Relaxed structures from a DFT study of interstitial O near the interface of orthorhombic Hf0.5Zr0.5O2(100) on amorphous SiO2

They can include metastable forms and reference structures, such as a clean host or a free molecule. Learned potentials proposed many of the starting structures, and made any amorphous part.

A periodic cell (Hf25O175Si37Zr25, net moment 2 μB), relaxed in r2SCAN:
262
Lattice="11.3069 0 0 0.0483 11.343 0 0 0 25.8547" pbc="T T T"
O 9.708 8.015 0.021
O 2.906 6.02 0.134
O 11.148 10.293 0.066
O 6.689 1.164 0.176
O 4.969 7.671 0.23
O 9.162 1.818 0.338
O 0.438 6.883 0.279
O 7.279 8.874 0.268
O 4.889 4.128 0.399
O 2.406 10.93 0.354
Zr 9.155 4.121 0.866
Zr 2.389 1.861 0.955
Hf 1.157 5.05 0.999
Hf 3.565 9.322 1.032
Zr 11.309 8.631 1.218
Zr 6.82 10.766 1.224
Zr 4.657 5.863 1.297
Hf 5.887 2.774 1.396
Hf 8.244 7.405 1.392
Hf 10.448 0.608 1.466
O 4.218 1.619 1.795
O 10.915 3.656 1.804
O 6.61 6.201 1.831
O 8.769 10.75 1.762
O 1.889 8.476 1.881
O 7.689 3.339 2.401
O 5.336 10.104 2.379
O 0.934 1.093 2.467
O 2.018 3.423 2.458
O 3.165 5.6 2.621
O 8.911 5.626 2.565
O 4.18 7.922 2.644
O 9.92 7.945 2.566
O 11.02 10.261 2.707
O 6.461 1.049 2.757
O 0.689 6.148 2.91
O 5.274 4.074 3.006
O 7.5 8.631 2.994
O 3.011 10.734 3.026
O 9.776 1.628 3.121
Zr 4.581 0.516 3.631
Zr 0.247 2.87 3.616
Zr 7.082 5.134 3.629
Zr 2.443 7.363 3.622
Zr 9.247 9.706 3.735
Hf 7.939 1.836 4.019
Hf 3.42 4.1 4.014
Hf 10.297 6.321 4.011
Hf 5.664 8.604 3.95
Hf 1.256 10.902 3.991
O 3.497 2.013 4.461
O 10.328 4.258 4.508
O 5.819 6.542 4.454
O 1.239 8.809 4.489
O 8.081 11.12 4.526
O 0.504 1.3 5.035
O 5.07 10.349 5.028
O 7.29 3.579 5.05
O 2.756 5.834 5.106
O 9.572 8.106 5.065
O 1.674 3.577 5.234
O 8.47 5.848 5.212
O 3.939 8.101 5.25
O 6.179 1.316 5.344
O 10.714 10.398 5.282
O 4.674 4.268 5.72
O 0.19 6.538 5.709
O 6.963 8.828 5.676
O 2.485 11.103 5.711
O 9.162 2.034 5.759
Zr 2.308 1.828 6.292
Zr 9.106 4.101 6.301
Zr 4.58 6.362 6.276
Zr 0.074 8.647 6.277
Zr 6.853 10.911 6.296
Hf 10.365 0.653 6.616
Hf 8.123 7.444 6.593
Hf 3.656 9.697 6.614
Hf 5.855 2.9 6.665
Hf 1.365 5.155 6.656
O 6.432 6.245 7.102
O 1.931 8.577 7.123
O 4.139 1.755 7.189
O 10.95 3.994 7.161
O 8.681 10.852 7.174
O 0.828 1.147 7.603
O 9.893 7.973 7.646
O 7.623 3.453 7.721
O 3.146 5.679 7.692
O 5.405 10.255 7.664
O 8.781 5.709 7.843
O 11.037 10.237 7.836
O 1.995 3.413 7.939
O 4.284 8 7.861
O 6.531 1.179 7.989
O 0.752 6.287 8.342
O 7.513 8.582 8.328
O 9.765 1.772 8.427
O 5.237 3.975 8.426
O 3.064 10.833 8.377
Zr 6.942 5.243 8.918
Zr 2.509 7.457 8.883
Zr 9.217 9.763 8.896
Zr 4.748 0.663 8.973
Zr 0.177 2.91 8.959
Hf 10.211 6.448 9.184
Hf 1.219 10.85 9.15
Hf 5.702 8.73 9.296
Hf 7.933 1.952 9.36
Hf 3.422 4.068 9.353
O 1.207 8.791 9.65
O 5.694 6.634 9.684
O 10.301 4.382 9.818
O 3.527 1.995 9.99
O 8.283 11.302 9.977
O 0.63 1.237 10.116
O 9.605 8.183 10.24
O 2.727 5.853 10.263
O 5.156 10.487 10.265
O 7.298 3.729 10.419
O 8.409 6.007 10.407
O 10.713 10.41 10.375
O 6.186 1.481 10.647
O 1.596 3.576 10.626
O 3.892 8.233 10.552
O 7.024 8.976 10.946
O 11.312 6.576 11.019
O 4.656 4.323 11.058
O 2.258 10.859 11.132
O 9.166 2.235 11.154
Zr 2.18 1.58 11.52
Zr 9.042 4.31 11.505
Zr 4.457 6.433 11.46
Zr 0.14 8.697 11.455
Hf 9.999 0.442 11.683
Zr 6.743 10.987 11.699
Hf 8.242 7.588 11.844
Hf 1.236 5.301 11.861
Hf 5.905 3.072 12.121
O 6.39 6.409 12.164
O 1.834 8.254 12.301
Hf 3.355 9.536 12.326
O 10.87 4.027 12.514
O 0.275 1.513 12.621
O 8.47 11.142 12.608
O 3.007 5.848 12.849
O 9.898 8.211 12.889
O 3.476 1.02 12.969
O 8.785 5.84 13.01
O 10.977 10.362 12.964
O 5.169 10.414 13.107
O 6.086 1.297 13.163
O 7.453 3.838 13.234
O 4.622 7.779 13.198
O 1.903 3.321 13.254
Si 0.29 2.91 13.411
O 7.296 8.328 13.533
O 4.543 3.463 13.591
Si 6.115 7.275 13.581
Si 4.79 0.529 13.799
O 0.794 5.891 13.785
Si 10.336 9.304 14.031
Si 7.817 5.177 14.159
O 2.699 9.897 14.189
Si 2.271 6.165 14.339
Si 3.163 3.552 14.381
O 6.502 6.061 14.63
O 0.304 8.745 14.836
O 11.068 2.73 14.874
O 9.192 9.591 15.137
O 2.887 4.922 15.186
O 2.533 7.48 15.216
Si 1.871 8.967 15.204
O 4.726 0.678 15.425
O 2.841 2.382 15.455
O 8.694 4.96 15.495
O 0.339 0.294 15.956
Si 11.076 1.784 16.182
Si 4.053 1.839 16.371
O 9.519 7.324 16.462
O 9.515 1.617 16.559
O 5.043 3.125 16.581
Si 9.205 8.915 16.626
Si 9.404 5.737 16.741
O 1.77 9.587 16.722
O 10.804 4.992 17.079
Si 0.509 10.514 17.149
O 0.567 2.625 17.308
O 7.481 2.998 17.401
O 7.775 9.091 17.416
O 10.43 9.672 17.394
Si 6.015 3.488 17.823
O 3.548 1.42 17.856
Si 8.729 2.119 17.872
Si 11.101 3.784 18.135
O 8.605 5.505 18.11
O 6.068 5.056 18.25
O 0.688 0.054 18.494
O 8.195 0.82 18.651
O 9.761 3.046 18.724
Si 7.08 8.84 18.886
Si 7.336 5.733 19.046
O 5.521 2.59 19.079
O 5.47 8.991 19.166
Si 4.141 1.782 19.339
O 7.317 7.31 19.303
O 0.69 4.298 19.35
O 1.29 6.876 19.678
O 7.789 9.874 19.903
O 0.679 9.392 19.994
Si 0.306 10.945 19.988
Si 8.5 11.314 19.996
O 4.435 0.384 20.064
O 10.054 11.108 20.247
O 3.27 2.637 20.427
Si 1.191 5.414 20.374
O 3.138 8.636 20.444
O 7.513 4.998 20.471
Si 1.584 8.212 20.552
Si 4.739 8.736 20.613
O 2.669 5.093 20.918
O 0.976 0.476 21.124
O 7.886 0.836 21.21
O 5.114 4.308 21.221
Si 3.588 3.89 21.444
O 5.286 7.406 21.361
Si 4.569 0.095 21.657
Si 6.612 4.556 21.738
O 0.213 5.511 21.667
O 5.106 9.909 21.68
O 1.042 7.962 22.063
O 7.237 3.189 22.325
O 3.187 0.26 22.425
O 5.576 1.14 22.351
Si 7.124 1.58 22.384
Si 1.642 0.644 22.573
Si 0.473 6.633 22.816
O 6.533 5.713 22.873
Si 5.529 6.989 22.91
O 3.383 3.681 23.046
O 1.409 2.139 23.153
O 4.136 6.675 23.65
O 10.434 6.787 23.686
O 1.1 10.947 23.68
O 7.796 1.125 23.78
O 1.659 6.235 23.819
O 6.236 8.189 23.763
Si 2.511 2.861 24.146
O 9.086 3.229 24.548
Si 2.862 6.96 24.641
O 3.293 1.726 24.973
Si 7.876 1.973 25.147
O 2.713 8.493 25.135
Si 5.912 8.688 25.25
Si 10.254 6.502 25.285
Si 1.081 11.128 25.268
O 1.886 3.6 25.509
O 7.289 3.471 25.596
O 10.792 4.902 25.614
O 5.226 10.12 25.593
O 0.535 1.256 25.797
O 8.689 5.919 25.787

A periodic cell (Hf25O175Si37Zr25, charge -2), relaxed in r2SCAN:
262
Lattice="11.3069 0 0 0.0483 11.343 0 0 0 25.8547" pbc="T T T"
O 9.7 8.034 0.035
O 6.587 1.113 0.087
O 2.88 6.013 0.103
O 11.125 10.301 0.058
O 4.932 7.625 0.213
Zr 9.329 3.887 0.323
O 7.254 8.837 0.311
O 4.758 4.058 0.442
O 0.387 6.856 0.361
O 2.382 10.922 0.373
O 8.988 1.518 0.492
Zr 2.414 1.85 0.957
Hf 1.147 5.023 0.961
Hf 3.571 9.333 1.054
Zr 11.292 8.657 1.23
Zr 6.85 10.813 1.17
Hf 5.971 2.763 1.336
Zr 4.641 5.795 1.278
Hf 8.259 7.352 1.427
Hf 10.401 0.579 1.476
O 10.936 3.656 1.694
O 4.224 1.564 1.78
O 6.578 6.187 1.806
O 8.778 10.595 1.828
O 1.879 8.462 1.879
O 2.028 3.427 2.445
O 5.375 10.108 2.36
O 0.953 1.101 2.474
O 7.673 3.341 2.492
O 3.144 5.613 2.614
O 9.956 7.948 2.588
O 6.5 1.04 2.725
O 8.835 5.748 2.709
O 4.171 7.947 2.662
O 11.044 10.252 2.73
O 5.251 4.093 3.002
O 0.69 6.115 2.951
O 3.025 10.71 3.032
O 7.514 8.541 3.067
O 9.802 1.617 3.162
Zr 4.608 0.522 3.584
Zr 0.226 2.886 3.55
Zr 7.092 5.117 3.599
Zr 2.428 7.359 3.607
Zr 9.232 9.694 3.732
Hf 5.671 8.598 3.94
Hf 7.941 1.877 3.999
Hf 3.427 4.102 3.986
Hf 10.286 6.322 4.013
Hf 1.263 10.924 3.98
O 3.493 2.003 4.451
O 10.316 4.245 4.511
O 5.808 6.543 4.483
O 1.247 8.814 4.507
O 8.078 11.124 4.537
O 0.51 1.323 5.035
O 5.078 10.355 5.021
O 7.284 3.595 5.102
O 2.769 5.839 5.109
O 9.578 8.102 5.094
O 1.673 3.589 5.231
O 6.169 1.333 5.325
O 8.478 5.84 5.291
O 3.938 8.111 5.269
O 10.717 10.408 5.287
O 4.66 4.263 5.736
O 0.198 6.547 5.747
O 6.961 8.837 5.714
O 2.478 11.107 5.727
O 9.153 2.041 5.782
Zr 2.31 1.842 6.26
Zr 9.109 4.106 6.305
Zr 4.594 6.365 6.25
Zr 0.083 8.653 6.263
Zr 6.861 10.925 6.267
Hf 10.375 0.664 6.591
Hf 1.378 5.161 6.641
Hf 8.133 7.447 6.595
Hf 3.668 9.706 6.597
Hf 5.866 2.913 6.652
O 6.43 6.259 7.136
O 1.936 8.592 7.143
O 4.143 1.761 7.189
O 10.962 4.007 7.177
O 8.684 10.864 7.188
O 0.828 1.163 7.601
O 3.152 5.69 7.704
O 9.898 7.989 7.669
O 5.409 10.271 7.662
O 7.628 3.468 7.753
O 11.046 10.247 7.836
O 2.009 3.419 7.944
O 8.785 5.721 7.883
O 4.289 8.018 7.881
O 6.542 1.192 7.989
O 9.771 1.786 8.447
O 5.244 3.986 8.44
O 0.763 6.292 8.366
O 7.522 8.595 8.365
O 3.072 10.845 8.39
Zr 4.748 0.679 8.949
Zr 0.183 2.925 8.945
Zr 6.944 5.261 8.919
Zr 2.51 7.47 8.872
Zr 9.227 9.779 8.883
Hf 1.222 10.866 9.134
Hf 10.218 6.468 9.187
Hf 3.426 4.094 9.336
Hf 5.706 8.75 9.289
Hf 7.936 1.972 9.352
O 5.696 6.654 9.71
O 1.215 8.807 9.666
O 10.309 4.396 9.834
O 3.54 2.013 9.995
O 8.294 11.318 10.001
O 0.651 1.25 10.112
O 2.737 5.873 10.277
O 9.608 8.203 10.259
O 5.173 10.508 10.26
O 7.301 3.746 10.438
O 8.413 6.026 10.429
O 10.721 10.431 10.374
O 1.599 3.596 10.628
O 3.894 8.257 10.583
O 6.194 1.501 10.651
O 11.318 6.597 11.033
O 7.014 8.989 10.982
O 4.657 4.339 11.069
O 2.269 10.873 11.143
O 9.166 2.253 11.167
Zr 0.141 8.719 11.45
Zr 2.19 1.599 11.502
Zr 9.051 4.328 11.505
Zr 4.469 6.451 11.465
Hf 9.986 0.457 11.675
Zr 6.748 11.006 11.69
Hf 8.244 7.603 11.849
Hf 1.246 5.318 11.854
Hf 5.914 3.089 12.105
O 6.399 6.41 12.186
O 1.825 8.279 12.331
Hf 3.353 9.548 12.32
O 10.878 4.048 12.52
O 0.276 1.528 12.617
O 8.47 11.157 12.624
O 3.006 5.872 12.856
O 9.904 8.223 12.898
O 3.473 1.05 12.977
O 8.794 5.851 13.028
O 10.975 10.383 12.967
O 5.162 10.43 13.104
O 6.085 1.314 13.165
O 1.913 3.343 13.247
O 7.458 3.843 13.245
O 4.631 7.781 13.225
Si 0.303 2.925 13.399
O 4.558 3.488 13.6
Si 6.123 7.276 13.599
O 7.306 8.325 13.564
Si 4.786 0.547 13.791
O 0.793 5.907 13.791
Si 10.337 9.323 14.027
Si 7.822 5.179 14.162
O 2.707 9.916 14.207
Si 2.268 6.188 14.34
Si 3.172 3.579 14.371
O 6.511 6.06 14.651
O 11.1 2.756 14.873
O 0.298 8.777 14.854
O 9.187 9.599 15.134
O 2.891 4.945 15.186
O 2.518 7.498 15.235
Si 1.869 8.993 15.214
O 4.719 0.688 15.422
O 2.842 2.411 15.448
O 8.698 4.95 15.502
O 0.335 0.311 15.953
Si 11.092 1.81 16.175
Si 4.045 1.851 16.361
O 9.526 1.658 16.538
O 9.506 7.322 16.474
O 5.053 3.119 16.59
Si 9.196 8.916 16.615
Si 9.4 5.731 16.746
O 1.758 9.615 16.738
O 10.806 5.002 17.094
Si 0.485 10.534 17.152
O 0.58 2.646 17.31
O 7.48 2.957 17.44
O 7.76 9.094 17.396
O 10.415 9.675 17.389
O 3.516 1.437 17.84
Si 6.015 3.455 17.846
Si 8.754 2.1 17.879
Si 11.105 3.791 18.148
O 8.601 5.476 18.111
O 6.069 5.024 18.267
O 0.601 0.104 18.489
O 8.287 0.765 18.634
O 9.773 3.038 18.733
Si 7.072 8.827 18.865
O 5.509 2.543 19.084
Si 7.336 5.714 19.053
O 5.463 8.964 19.144
Si 4.106 1.768 19.333
O 7.323 7.297 19.266
O 0.674 4.303 19.375
O 1.302 6.868 19.666
O 0.768 9.412 19.892
O 7.77 9.855 19.89
O 4.341 0.345 20.027
Si 0.297 10.937 19.989
Si 8.509 11.28 20.008
O 10.045 10.998 20.309
O 3.26 2.643 20.419
Si 1.173 5.424 20.4
O 3.168 8.587 20.449
O 7.512 5.01 20.486
Si 1.601 8.215 20.523
Si 4.764 8.714 20.611
O 2.64 5.081 20.95
O 0.957 0.469 21.123
O 7.858 0.835 21.169
O 5.099 4.335 21.186
O 5.342 7.404 21.363
Si 3.587 3.888 21.453
Si 4.533 0.076 21.624
O 5.127 9.909 21.648
Si 6.596 4.544 21.743
O 0.181 5.574 21.67
O 1.003 8.026 22.014
O 5.528 1.162 22.251
O 7.198 3.165 22.284
O 3.157 0.194 22.405
Si 7.089 1.56 22.369
Si 1.627 0.637 22.579
Si 0.451 6.71 22.812
O 6.516 5.688 22.888
Si 5.538 6.985 22.926
O 3.417 3.663 23.049
O 1.43 2.151 23.107
O 4.12 6.697 23.619
O 10.43 6.925 23.685
O 1.075 10.965 23.693
O 7.698 1.049 23.751
O 1.654 6.317 23.786
O 6.25 8.167 23.786
Si 2.522 2.839 24.14
O 9.229 2.946 24.486
Si 2.863 6.989 24.644
O 3.264 1.665 24.938
Si 7.959 1.965 25.085
O 2.693 8.512 25.14
O 10.917 4.921 25.347
Si 10.271 6.532 25.277
Si 5.902 8.65 25.285
Si 1.06 11.148 25.287
O 1.915 3.58 25.494
O 5.193 10.075 25.59
O 7.254 3.366 25.711
O 0.521 1.267 25.819
O 8.779 5.889 25.818

A periodic cell (Hf25O175Si37Zr25), relaxed in r2SCAN:
262
Lattice="11.3069 0 0 0.0483 11.343 0 0 0 25.8547" pbc="T T T"
O 8.75 5.835 0.034
O 6.669 1.006 0.147
O 2.887 6.03 0.108
O 11.246 10.131 0.063
O 4.933 7.629 0.204
O 0.112 6.378 0.318
O 7.25 8.796 0.269
O 9.217 1.743 0.362
O 4.808 4.092 0.427
O 2.471 10.9 0.368
Zr 2.373 1.794 0.944
Zr 9.136 4.035 0.937
Hf 3.554 9.274 1.065
Hf 1.381 5.023 1.236
Zr 11.301 8.411 1.157
Zr 4.651 5.835 1.281
Zr 6.815 10.663 1.273
Hf 10.449 0.496 1.421
Hf 5.876 2.743 1.359
Hf 8.24 7.335 1.395
O 4.206 1.549 1.784
O 10.992 3.835 1.813
O 6.588 6.152 1.825
O 1.879 8.319 1.831
O 8.776 10.659 1.764
O 5.302 10.025 2.403
O 0.898 1.037 2.461
O 2.028 3.316 2.514
O 7.632 3.275 2.462
O 3.059 5.512 2.542
O 9.91 7.864 2.544
O 8.848 5.588 2.644
O 6.449 0.976 2.75
O 4.175 7.825 2.667
O 11.042 10.136 2.67
O 5.238 4.056 2.996
O 0.7 6.183 2.993
O 7.486 8.601 2.99
O 2.985 10.644 3.015
O 9.779 1.619 3.072
Zr 4.563 0.459 3.614
Zr 0.209 2.815 3.605
Zr 7.054 5.079 3.655
Zr 2.43 7.338 3.67
Zr 9.258 9.65 3.709
Hf 7.927 1.786 4.018
Hf 3.427 4.031 4.028
Hf 10.268 6.272 4.035
Hf 5.659 8.551 3.968
Hf 1.225 10.856 3.98
O 3.51 1.964 4.473
O 10.327 4.213 4.526
O 5.811 6.498 4.474
O 1.25 8.777 4.497
O 8.094 11.068 4.516
O 0.495 1.258 5.038
O 5.064 10.307 5.032
O 7.28 3.529 5.075
O 2.775 5.779 5.081
O 9.566 8.055 5.058
O 1.668 3.527 5.248
O 6.187 1.267 5.346
O 8.463 5.794 5.256
O 3.933 8.06 5.269
O 10.712 10.354 5.268
O 9.164 1.989 5.747
O 4.673 4.218 5.728
O 0.191 6.502 5.729
O 6.956 8.781 5.683
O 2.478 11.064 5.701
Zr 2.301 1.779 6.298
Zr 9.097 4.051 6.321
Zr 4.579 6.319 6.292
Zr 0.069 8.607 6.286
Zr 6.854 10.864 6.293
Hf 10.363 0.612 6.616
Hf 8.118 7.401 6.608
Hf 3.65 9.666 6.621
Hf 5.854 2.851 6.677
Hf 1.356 5.109 6.66
O 6.427 6.208 7.116
O 1.926 8.541 7.124
O 4.132 1.714 7.197
O 10.947 3.961 7.175
O 8.68 10.813 7.17
O 0.822 1.109 7.614
O 9.889 7.937 7.648
O 7.619 3.413 7.738
O 3.135 5.643 7.685
O 5.403 10.22 7.673
O 11.035 10.201 7.834
O 8.776 5.671 7.866
O 4.279 7.965 7.868
O 6.524 1.143 7.999
O 1.988 3.376 7.955
O 7.51 8.547 8.334
O 9.759 1.743 8.423
O 5.232 3.94 8.433
O 0.751 6.249 8.352
O 3.058 10.8 8.377
Zr 6.939 5.208 8.935
Zr 2.503 7.421 8.886
Zr 9.21 9.732 8.901
Zr 4.743 0.628 8.985
Zr 0.171 2.878 8.972
Hf 10.211 6.415 9.194
Hf 1.212 10.825 9.157
Hf 5.698 8.7 9.303
Hf 7.929 1.92 9.371
Hf 3.42 4.028 9.364
O 1.209 8.766 9.649
O 5.695 6.604 9.689
O 10.305 4.353 9.832
O 3.52 1.962 9.997
O 8.275 11.271 9.969
O 0.611 1.208 10.138
O 9.609 8.153 10.242
O 2.728 5.818 10.266
O 5.142 10.454 10.285
O 7.297 3.7 10.436
O 8.41 5.979 10.419
O 10.709 10.38 10.372
O 3.89 8.198 10.546
O 1.597 3.542 10.646
O 6.184 1.452 10.659
O 7.028 8.954 10.945
O 11.315 6.55 11.028
O 4.658 4.293 11.066
O 2.261 10.843 11.13
O 9.17 2.209 11.155
Zr 2.177 1.557 11.54
Zr 9.042 4.287 11.518
Zr 4.457 6.403 11.463
Zr 0.148 8.671 11.457
Hf 10.022 0.425 11.682
Zr 6.751 10.963 11.709
Hf 8.249 7.571 11.849
Hf 1.237 5.273 11.873
Hf 5.907 3.05 12.143
O 6.392 6.398 12.165
O 1.847 8.236 12.294
Hf 3.375 9.517 12.309
O 10.869 4.007 12.532
O 8.486 11.12 12.599
O 0.274 1.498 12.651
O 3.011 5.824 12.855
O 9.901 8.208 12.896
O 11.007 10.347 12.949
O 3.488 1.01 12.977
O 8.785 5.829 13.011
O 5.177 10.401 13.118
O 6.098 1.279 13.179
O 4.622 7.77 13.186
O 1.9 3.301 13.285
O 7.454 3.83 13.253
Si 0.286 2.896 13.443
O 7.298 8.32 13.535
O 4.54 3.443 13.603
Si 6.114 7.269 13.578
Si 4.798 0.515 13.815
O 0.799 5.878 13.792
Si 10.356 9.307 14.026
Si 7.815 5.18 14.166
O 2.714 9.887 14.165
Si 2.277 6.148 14.344
Si 3.165 3.532 14.408
O 6.49 6.054 14.627
O 0.322 8.74 14.829
O 11.055 2.74 14.907
O 9.227 9.648 15.13
O 2.888 4.91 15.198
O 2.549 7.471 15.205
Si 1.892 8.96 15.185
O 4.742 0.677 15.441
O 2.85 2.367 15.492
O 8.697 5.007 15.502
O 0.379 0.345 15.987
Si 11.079 1.816 16.235
Si 4.087 1.847 16.394
O 9.538 7.39 16.439
O 5.056 3.16 16.536
O 9.523 1.622 16.631
Si 9.252 8.983 16.625
Si 9.415 5.805 16.731
O 1.816 9.598 16.693
O 10.808 5.048 17.058
Si 0.582 10.542 17.151
O 0.555 2.68 17.356
O 7.485 3.1 17.357
O 7.834 9.191 17.424
O 10.489 9.722 17.39
Si 6.019 3.618 17.756
O 3.647 1.444 17.906
Si 8.701 2.208 17.891
Si 11.085 3.865 18.149
O 6.079 5.206 18.103
O 8.626 5.614 18.111
O 0.846 0.04 18.502
O 8.087 0.968 18.711
O 9.733 3.146 18.729
Si 7.143 8.961 18.898
Si 7.312 5.845 18.984
O 5.51 2.828 19.07
O 5.544 9.183 19.171
O 7.302 7.414 19.29
Si 4.21 1.916 19.376
O 0.649 4.427 19.358
O 1.404 6.988 19.614
O 7.907 9.956 19.918
Si 8.485 0.095 20.008
O 0.556 9.408 20.031
Si 0.349 10.994 19.976
O 10.067 0.007 20.121
O 4.68 0.607 20.171
O 3.154 8.903 20.269
O 3.241 2.718 20.42
O 7.405 5.065 20.386
Si 1.167 5.563 20.355
Si 1.654 8.337 20.484
Si 4.742 8.906 20.573
O 2.596 5.159 20.965
O 1.056 0.441 21.145
O 7.962 0.884 21.29
O 5.037 4.368 21.295
O 5.183 7.526 21.314
Si 3.507 3.953 21.481
O 0.141 5.791 21.589
Si 6.566 4.636 21.695
O 5.106 10.011 21.707
Si 4.687 0.231 21.752
O 1.323 8.065 22.044
O 7.243 3.295 22.261
O 3.274 0.464 22.44
Si 7.243 1.701 22.447
Si 1.692 0.662 22.598
O 5.736 1.138 22.576
O 6.518 5.832 22.792
Si 0.516 6.844 22.774
Si 5.471 7.071 22.846
O 3.259 3.729 23.074
O 1.33 2.124 23.195
O 4.102 6.712 23.614
O 10.544 7.307 23.635
O 6.18 8.248 23.733
O 1.235 10.887 23.673
O 8.079 1.407 23.802
O 1.609 6.276 23.809
Si 2.397 2.904 24.178
O 10.289 5.029 24.182
Si 2.83 6.966 24.611
O 3.242 1.783 24.978
O 10.085 3.896 25.033
Si 10.115 6.493 25.033
O 2.633 8.48 25.153
Si 5.88 8.66 25.247
Si 7.884 1.867 25.309
Si 1.146 11.011 25.264
O 1.774 3.612 25.567
O 5.196 10.076 25.64
O 7.332 3.335 25.713
O 0.551 1.125 25.788
O 9.665 7.973 25.827
